DFT-r2SCAN gives a (010)-oriented surface of NaCu$_2$NbS$_4$ (Ama2) an E$_{surf}$ of 0.12 J m-2.
DFT-r2SCAN gives a (100)-oriented surface of Mn$_3$Cu (C2/m) an E$_{surf}$ of 2.00 J m-2.
DFT-r2SCAN predicts that a (21-30)-oriented surface of ScCd$_3$ (P6$_3$/mmc) has an E$_{surf}$ of 0.94 J m-2.
RPBE gives a (111)-oriented surface of Pd$_2$AuHg (Fm-3m) an E$_{surf}$ of 0.81 J m-2.